DFT results

## MgZn2O3 (Immm), (001) surface, 13.5 Å film
DFT (PBEsol) results
electron affinity: 4.90 eV